amorphous SiO<sub>2</sub> with 4.1×10¹⁴ OH/cm², H2O adsorbed on a full inhibitor layer of butyl(dimethylamino)dimethylsilane (bound by SiMe2(nBu)(NMe2) + H* → SiC6H15* + C2H7N; 2.1 per nm²), 1.45 nm² cell by optB88-vdW//r2SCAN+rVV10 (remark: r2SCAN+rVV10 missed its lab check on layers' densities and losses; one patch of a glass that a learned potential made; the slab has a lower form) => molecular adsorption energy (negative if bound) -0.49 eV
clean tungsten (110) surface, MoO2Br2 adsorbed on a full inhibitor layer of bis(dimethylamino)dimethylsilane (bound by SiMe2(NMe2)2 → SiC4H12N* + C2H6N*; 1.3 per nm²), less one molecule per cell,, 1.48 nm² cell by rev-vdW-DF2//r2SCAN+rVV10 (remark: not checked against measurements) => molecular adsorption energy (negative if bound) -4.03 eV
clean TiN(100) surface, Mo(CO)6 adsorbed on a full inhibitor layer of methanethiol (bound by MeSH → CH3S* + ½ H2; 6.2 per nm²), less one molecule per cell,, 1.78 nm² cell by optB88-vdW//r2SCAN+rVV10 (remark: not checked against measurements) => molecular adsorption energy (negative if bound) -0.49 eV
O-Ru(PhEt)(Et-chd·H)* on a-HfO<sub>2</sub> (6.7 OH per nm²), formed by reaction of Ru(PhEt)(Et-chd) with O-H*, H2 adsorbed, 1.19 nm² cell by ωB97M-V//r2SCAN+rVV10 (remark: not checked against measurements; one patch of a glass that a learned potential made; the precursor's own reaction is doubtful) => molecular adsorption energy (negative if bound) -0.17 eV
bare Cu(100), tricarbonyl(trimethylenemethane)ruthenium adsorbed on a full inhibitor layer of butanethiol (bound by BuSH → C4H9S* + ½ H2; 5.9 per nm²), 1.01 nm² cell by r2SCAN+rVV10 (remark: not checked against measurements) => molecular adsorption energy (negative if bound) -0.38 eV